{"formula": "single Ru adatom on 1.5% biaxially tensile-strained Cu(110)", "xc": "RPBE", "remark": "not checked against measurements; the adatom is metastable, as it's lower once it enters or rearranges the surface", "adatom migration barrier for hopping in the most favourable direction [eV]": 0.391, "adatom migration barrier for hopping in the second most favourable direction [eV]": 1.690, "surface exchange barrier [eV]": 0.330}